DFT results

HSE06 predicts that ordered CaSn0.5Si0.5P2 [I-4] has a formation energy of -0.63 eV/atom.

LAK gives ordered Sn0.5Ge0.5Pb2 [P-3m1] (remark: doubtful: it includes the strain energy of another functional's geometry) a formation energy of 0.16 eV/atom.

PET-OMat-S (machine-learned potential) gives Pb4GeS2Se3 [R3m] a formation energy of -0.47 eV/atom.

MACE-MPA-0 (machine-learned potential) gives ordered Ag2ZnSi0.5Ge0.5Se2Te2 [C2] a formation energy of -0.28 eV/atom.

mBEEF predicts that IrAgCu2Al4 [P3m1] (remark: doubtful: it includes the strain energy of another functional's geometry) has a formation energy of -0.45 eV/atom.

r2SCAN predicts that Pb6MoW3O18 [R3] has a formation energy of -1.90 eV/atom.

MACE-MPA-0 (machine-learned potential) predicts that HfVNb2N2 [Amm2] has a formation energy of -0.93 eV/atom.

HSE06 gives Cs2LiTiCl6 [P-3m1] a formation energy of -2.07 eV/atom.

In the lab, SrMoO3 (Pm-3m) shows a formation enthalpy of -306 kcal/mol, or -2.65 eV/atom (298 K). WC predicts that SrMoO3 (strontium molybdate(IV)) [I4/mcm] (remark: doubtful: it includes the strain energy of another functional's geometry) has a formation energy of -2.51 eV/atom.

r2SCAN predicts that Mg4IrAuIn2 [P-6m2] has a formation energy of -0.38 eV/atom.

WC predicts that Nb2PtNi3 [Pmm2] (remark: doubtful: it includes the strain energy of another functional's geometry) has a formation energy of -0.39 eV/atom.

HSE06 gives Ni2Cu2In5Bi [P3m1] a formation energy of -0.06 eV/atom.

PBEsol predicts that Cr4AgZnO8 [F-43m] has a formation energy of -1.68 eV/atom.

PBEsol gives LaLuK2F8 [P4/mmm] a formation energy of -3.65 eV/atom.

PBEsol predicts that Nb4Mn4Ni4Al3Ga [P-43m] has a formation energy of -0.27 eV/atom.

LDA gives Ta6FeAl2 [P-62m] (remark: doubtful: it includes the strain energy of another functional's geometry) a formation energy of -0.16 eV/atom.

PBEsol gives MgCd2Zn3Te6 [P3m1] a formation energy of -0.44 eV/atom.

optB88-vdW gives Ti5Co [P4/mmm] (remark: doubtful: it includes the strain energy of another functional's geometry) a formation energy of -0.13 eV/atom.

SevenNet-l3i5 (machine-learned potential) gives MgLa2SiSe6 [R-3] a formation energy of -1.24 eV/atom.

HSE06 gives Lu3Bi3Al2N [Fmm2] a formation energy of -0.40 eV/atom.

PBEsol gives CrGa [P2_13] (remark: not the ground state; doubtful) a formation energy of 0.19 eV/atom.

r2SCAN predicts that MgZn5Se6 [P-62m] has a formation energy of -0.77 eV/atom.

OFR2 gives YPdSi [P6_3/mmc] a formation energy of -0.96 eV/atom.

r2SCAN gives CrPt4CoP [P4/mmm] (remark: doubtful) a formation energy of -0.34 eV/atom.